1. CuAu-type In₀.₅Ga₀.₅As: PBE wavenumber of the lowest-lying optical phonon at the Brillouin zone centre (negative if imaginary) 62.28 cm^-1